DFT results

## CH3CH2CH2CH adsorbed on the Ru(10-11) surface
rev-vdW-DF2 results
remark: this method missed its lab check; some starts fell apart, so it may be short-lived
E_f (vs. CH4(g), H2(g)): 1.78 eV

## loss of one H atom from adsorbed CH3CH2CH2CH3 to the Rh(111) surface, leaving CH3CH2CH2CH2* and H*
optB88-vdW//rev-vdW-DF2 results
remark: not checked against measurements
reaction energy relative to isolated adsorbed species, without coadsorbate interactions: 0.15 eV

## cassiterite (tin dioxide), Pd_{i}
DD-RSH-CAM results
nearest-neighbour Pd–O distance, charge state +4: 1.91 Å
nearest-neighbour Pd–O distance, charge state +3: 1.91 Å
nearest-neighbour Pd–O distance, charge state +2: 1.93 Å
nearest-neighbour Pd–O distance, charge state +1: 2.03 Å

## Hf3Ni7 (P-1, triclinic), r2SCAN-optimized geometry with lattice parameters a < b < c
PBEsol + Boltzmann transport with a constant mean free path results
remark: the same calculation in r2SCAN missed its lab check
direction-averaged ordinary low-field Hall coefficient RH at 295 K (negative for electrons): 1.21 ×10⁻¹⁰ m³/C

## CCHCCHC adsorbed on Ni(111)
RPBE//rev-vdW-DF2 results
remark: the same calculation in rev-vdW-DF2 missed its lab check
E_f (vs. CH4(g), H2(g)): 8.17 eV

## Cu(111) slab, initially bare, with N surface coverage of 13.7 atoms per square nanometre, reaction NH3(g) → N(surface) + 3/2 H2(g), surface area of 0.66 nm² per cell
rev-vdW-DF2//r2SCAN+rVV10 results
remark: r2SCAN+rVV10 missed its lab check; a rebuilt layer, which a real surface needn't reach
mean energy change of the reaction on going from zero to this coverage: 1.94 eV

## amorphous oxide with a metal composition of In:Ga:Zn = 3:1:2, In atom (bonded to 5 O at 2.04 to 2.25 Å), non-defective cell, melt-quench realization 4
r2SCAN meta-GGA results
remark: such values missed their lab check, which had only other elements; a learned potential made the glass
¹¹⁵In nuclear quadrupole coupling constant (C_Q): 198 MHz
electric field gradient asymmetry parameter: 0.78

## α-Al2O3 (0001) (hydroxylated, bridging OH: 15.3 nm⁻²), surface O atom (bonded to 2 Al, and to Al of the adsorbate; accepting an H bond from O; level with the adsorbate-free surface's top heavy atom; one of 2 alike) beside the adsorbed product of the step (O)2AlMe* + H2O → (O)2Al(OH)* + CH4 (earlier: AlMe3 monomer binds at O-H and loses Me as CH4, then the grafted group loses Me as CH4 to another O-H), 0.73 nm⁻² coverage
PBEsol ΔSCF on r2SCAN+rVV10 geometries results
remark: its lab check passed, but had no case like this; the product may have lower forms
O 1s binding energy (referenced to the vacuum level of the adsorbate-free surface, calibrated to one measured line): 534.13 eV
O 1s binding energy shift relative to the substrate peak: -0.21 eV